The etch step (*O)SiF3 + Cl(g) → *O• + SiClF3(g) (Cl• breaking the last Si-O back bond, from the Si side; once the site has reacted with 2 HF) on (101) surface of α-cristobalite SiO2 with 4.9 F/nm² (in-plane supercell area: 1.63 nm2) was studied in HSE06-D3(BJ)//r²SCAN+rVV10 with a CCSD(T) cluster correction (remark: this method missed its lab check on barriers; semilocal DFT tends to lower or remove radicals' barriers), where its E_a from the adsorbed state equals 2.05 eV, its reverse reaction barrier with the products still adsorbed equals 0.63 eV and its overall activation barrier including product desorption (maximum energy increase from any state to a subsequent one) equals 2.05 eV.
Within ωB97M-V//r²SCAN+rVV10, the etch step (*N)2(*NH)Si(NH2) + HF(g) + HF(g) → (*N)(*NH)SiF(NH2) + *NH + HF(g) (HF breaking the Si-N back bond (to *N), with a second HF as the proton's relay) on Si3N4(0001) (β phase) covered by NH2 at 6.0 per nm² and NH at 6.0 per nm² (in-plane supercell area: 1.50 nm2) (remark: r2SCAN+rVV10 missed its lab check on barriers; a higher saddle may lie on the way; the saddle covers only a later part of the step) is found to have an E_a from the adsorbed state of 1.79 eV and a transition-state energy relative to the separated reactants of 0.39 eV.